compound & symmetry & case & theory & remark & result \\
\hline
sodium strontium vanadium fluoride (NaSrVF$_{6}$) & #149 & - & PBEsol+DMFT & - & largest screened d-shell local moment in the paramagnetic phase 1.964 Bohr magnetons; largest equal-time local magnetic moment of any d shell 2.078 Bohr magnetons \\
SrRuFeGe2 & I-4m2 & Ga substituting for Ge, 10% Ga & PBEsol+DMFT & - & largest screened d-shell local moment in the paramagnetic phase 1.653 Bohr magnetons; largest equal-time local magnetic moment of any d shell 2.231 Bohr magnetons \\
Ti$_{4}$CO$_{5}$ & #2 & neutral vacant O site ($\mathrm{Va_{O}}$) (site 1 of 3), cell size N$_{atoms}$ = 30 & PBEsol+DMFT & - & largest screened d-shell local moment in the paramagnetic phase 0.112 Bohr magnetons; largest equal-time local magnetic moment of any d shell 1.430 Bohr magnetons \\
H$_{4}$MnPO$_{5}$F & #2 & substitutional Fe on the Mn site ($\mathrm{Fe_{Mn}}$), 1/4 substitution & PBEsol+DMFT & - & largest screened d-shell local moment in the paramagnetic phase 4.872 Bohr magnetons; largest equal-time local magnetic moment of any d shell 4.885 Bohr magnetons \\
manganese molybdenum phosphide (MnMoP$_{2}$) & #194 & - & PBEsol+DMFT & - & largest screened d-shell local moment in the paramagnetic phase 1.265 Bohr magnetons; largest equal-time local magnetic moment of any d shell 2.219 Bohr magnetons \\
CsCl-type cobalt aluminide & - & substitutional Sb on the Co site ($\mathrm{Sb_{Co}}$), 1/16 substitution & PBEsol+DMFT & - & largest screened d-shell local moment in the paramagnetic phase 0.299 Bohr magnetons; largest equal-time local magnetic moment of any d shell 1.361 Bohr magnetons \\
NbMoO4 & I-4m2 & - & PBEsol+DMFT & - & largest screened d-shell local moment in the paramagnetic phase 0.239 Bohr magnetons; largest equal-time local magnetic moment of any d shell 1.676 Bohr magnetons; quasiparticle mass renormalisation 1.218 \\
A15 PtMo$_{3}$ & - & - & PBEsol+DMFT & - & largest screened d-shell local moment in the paramagnetic phase 0.131 Bohr magnetons; largest equal-time local magnetic moment of any d shell 1.779 Bohr magnetons \\
MoGeO$_{2}$ & #166 & - & PBEsol+DMFT & - & largest screened d-shell local moment in the paramagnetic phase 0.134 Bohr magnetons; largest equal-time local magnetic moment of any d shell 1.634 Bohr magnetons; quasiparticle mass renormalisation 1.127 \\
sodium lithium vanadium sulfide (NaLiV$_{2}$S$_{4}$) & #164 & - & PBEsol+DMFT & - & largest screened d-shell local moment in the paramagnetic phase 0.015 Bohr magnetons; largest equal-time local magnetic moment of any d shell 1.824 Bohr magnetons \\
CFTS & #121 & - & PBEsol+DMFT & not the ground state & largest screened d-shell local moment in the paramagnetic phase 3.078 Bohr magnetons; largest equal-time local magnetic moment of any d shell 3.184 Bohr magnetons \\
yttrium nickel selenide (Y$_{2}$Ni$_{2}$Se) & #166 & (11$\bar{2}$0) surface plane, 7.8 Å thick film & PBEsol+DMFT & - & largest screened d-shell local moment in the paramagnetic phase 0.094 Bohr magnetons; largest equal-time local magnetic moment of any d shell 1.016 Bohr magnetons; quasiparticle mass renormalisation 1.230 \\
Pd$_{4}$Ca$_{4}$AsP$_{3}$ & #42 & - & PBEsol+DMFT & - & largest screened d-shell local moment in the paramagnetic phase 0.022 Bohr magnetons; largest equal-time local magnetic moment of any d shell 0.682 Bohr magnetons; quasiparticle mass renormalisation 1.014 \\
Sn$_{3}$VS$_{4}$Te$_{4}$ & #156 & substitutional As on the S site ($\mathrm{As_{S}}$) (site 4 of 4), 1/12 substitution & PBEsol+DMFT & doubtful: the cells may differ in a second way, such as a distortion that only some of them made, so their differences needn't come from the stated change & largest screened d-shell local moment in the paramagnetic phase 1.306 Bohr magnetons; largest equal-time local magnetic moment of any d shell 2.201 Bohr magnetons \\
Co-Pt compound CoPt$_{3}$ & #47 & - & PBEsol+DMFT & - & largest screened d-shell local moment in the paramagnetic phase 1.501 Bohr magnetons; largest equal-time local magnetic moment of any d shell 1.884 Bohr magnetons; quasiparticle mass renormalisation 2.433 \\
ScRhPt2 & C2/m & - & PBEsol+DMFT & - & largest screened d-shell local moment in the paramagnetic phase 0.113 Bohr magnetons; largest equal-time local magnetic moment of any d shell 1.213 Bohr magnetons; quasiparticle mass renormalisation 1.072 \\
Mg-Ir-Ni-Ga compound MgIr$_{4}$NiGa$_{2}$ & #123 & neutral vacant Ir site ($\mathrm{Va_{Ir}}$), cell size N$_{atoms}$ = 32 & PBEsol+DMFT & - & largest screened d-shell local moment in the paramagnetic phase 0.323 Bohr magnetons; largest equal-time local magnetic moment of any d shell 1.086 Bohr magnetons \\
Co-Ni-Cu-Al compound CoNiCu$_{3}$Al$_{5}$ & #99 & substitutional Ga on the Al site ($\mathrm{Ga_{Al}}$) (site 5 of 5), 1/20 substitution & PBEsol+DMFT & - & largest screened d-shell local moment in the paramagnetic phase 0.292 Bohr magnetons; largest equal-time local magnetic moment of any d shell 1.323 Bohr magnetons \\
Zr3FeN & Cmcm & (110) surface, 6.2 Å film & PBEsol+DMFT & - & largest screened d-shell local moment in the paramagnetic phase 0.381 Bohr magnetons; largest equal-time local magnetic moment of any d shell 1.818 Bohr magnetons; quasiparticle mass renormalisation 1.179 \\
hafnium vanadium gallium nitride (HfV$_{3}$Ga$_{2}$N$_{2}$) & #156 & - & PBEsol+DMFT & - & largest screened d-shell local moment in the paramagnetic phase 0.462 Bohr magnetons; largest equal-time local magnetic moment of any d shell 1.879 Bohr magnetons \\
lead iron niobium oxide (Pb$_{2}$FeNbO$_{6}$) & #139 & substitutional Sn on the Pb site ($\mathrm{Sn_{Pb}}$), 1/6 substitution & PBEsol+DMFT & not the ground state & largest screened d-shell local moment in the paramagnetic phase 4.663 Bohr magnetons; largest equal-time local magnetic moment of any d shell 4.695 Bohr magnetons \\
Mn-Fe-Al compound MnFeAl$_{2}$ & #225 & (110) surface plane, 6.1 Å thick film & PBEsol+DMFT & - & largest screened d-shell local moment in the paramagnetic phase 3.006 Bohr magnetons; largest equal-time local magnetic moment of any d shell 3.250 Bohr magnetons \\
L10 iron platinum & #123 & substitutional Ga on the Fe site ($\mathrm{Ga_{Fe}}$), 1/16 substitution & PBEsol+DMFT & - & largest screened d-shell local moment in the paramagnetic phase 2.752 Bohr magnetons; largest equal-time local magnetic moment of any d shell 2.933 Bohr magnetons \\
W-Pt-Ni compound WPt$_{2}$Ni & #139 & - & PBEsol+DMFT & - & largest screened d-shell local moment in the paramagnetic phase 0.052 Bohr magnetons; largest equal-time local magnetic moment of any d shell 1.025 Bohr magnetons; quasiparticle mass renormalisation 1.099 \\